Calculated properties

Na2RuSbO6 in R-3, No. 148 was studied in r²SCAN, where its density equals 4.81 g/cm³, its energy above competing phases equals 1 meV/atom and its cohesive energy equals 4.40 eV/atom.
Within r2SCAN+U, NiSi2O5 in P1 is found to have a density of 3.19 g/cm³ and an energy above competing phases of 48 meV/atom.
Within r²SCAN, IrAg in R-3m is found to have a formation energy of 0.20 eV per atom.
Within r2SCAN+rVV10, Y2NiSnSe6 in Pbcn, No. 60 is found to have a magnetic moment of 0.00 μB per atom.
NaCo9Si4(1 0 0) in I4/mcm, No. 140 was studied in r²SCAN, where its work function equals 3.95 eV.
Within r²SCAN, TaMo2N5 in Pca21 is found to have a volume of 11.2 Å³ per atom.
Within HSE06, Li8MnCr(PO4)2P2 in P-4 is found to have a calculated band gap of 0.21 eV.
Within r²SCAN, ScCr2N2 in R-3m (no spin) is found to have a volume of 10.1 Å³ per atom.
Nb2VS4 in Pmma was studied in r2SCAN+rVV10, where its volume equals 17.5 Å³ per atom.
Within r2SCAN+U, Cu3Mg2AlO8 in P4332 is found to have an energy above competing phases of 53 meV/atom.
Within r²SCAN, Y2Ge3N4 in Pma2 is found to have a formation energy of -0.77 eV per atom.
(H3O)Ru3O6(SO4)2 in R3m, No. 160 was studied in r2SCAN+rVV10, where its calculated band gap equals 0.00 eV.
MnRhZrO5 in P21/c, No. 14 was studied in r2SCAN+U, where its largest atomic moment equals 3.34 μB and its lead of parallel spins over the best other order equals -19 meV per magnetic atom.
ZnCrF4 in P21/c, No. 14 was studied in r2SCAN+U, where its formation energy equals -2.63 eV per atom.
TiVZn6(1 0 0) in Fm-3m, No. 225 was studied in r²SCAN, where its surface energy equals 1.54 J/m².
GeS2 in Cc was studied in HSE06 (remark: relaxed again to an a axis 22% longer than its try's, with a line 71% as strong at 365 cm⁻¹), where its strongest Raman line above 50 cm⁻¹ in HSE06 equals 55 cm⁻¹.
RaZrF6 in Fm-3m, No. 225 was studied in r²SCAN, where its calculated band gap equals 7.77 eV.
Within r²SCAN, PbBi2MgO8 in P2, No. 3 is found to have a bulk modulus of 132 GPa.
Cu3O4 in P21 was studied in r2SCAN+U, where its formation energy equals -0.62 eV per atom.
Within r²SCAN, Nb4CrMn2Be6 in R-3m is found to have a calculated band gap of 0.00 eV.
FePd2Be3 in P4/mmm, No. 123 was studied in LDA, where its volume equals 9.9 Å³ per atom.
Ag3B7O13Cl in F-43c, No. 219 was studied in HSE06, where its calculated band gap equals 1.82 eV.
CsMgCrF6 in Imma, No. 74 was studied in r2SCAN+U (remark: the magnetic order is undecided), where its magnetic moment equals 0.33 μB per atom.
AgInGe2As4 in I-4, No. 82 was studied in r2SCAN+rVV10, where its magnetic moment equals 0.00 μB per atom.
SnMoO5 in I-4m2, No. 119 was studied in r2SCAN+rVV10, where its density equals 4.97 g/cm³, its energy above competing phases equals 126 meV/atom and its cohesive energy equals 5.29 eV/atom.
CoPd5Si3 in Amm2 was studied in PBEsol, where its formation energy equals -0.63 eV per atom.
MoCo(0 0 1) in Cmme, No. 67 was studied in r²SCAN, where its work function equals 4.49 eV.
BePN2 in Aea2, No. 41 was studied in r²SCAN, where its density equals 3.10 g/cm³, its energy above competing phases equals 168 meV/atom and its cohesive energy equals 5.02 eV/atom.
ScSi3N5 in P63/mmc, No. 194 was studied in r²SCAN, where its formation energy equals -1.14 eV per atom.
Within r²SCAN, CoFeO3 in R-3, No. 148 is found to have a magnetic moment of 0.00 μB per atom.
Within HSE06, Fe8Ti3O18 in C2/m, No. 12 is found to have a calculated band gap of 3.21 eV.
Ga7C in P-1 was studied in r²SCAN, where its density equals 5.52 g/cm³, its energy above competing phases equals 38 meV/atom, its cohesive energy equals 3.40 eV/atom and its states at Fermi level equals 0.15 per eV per atom.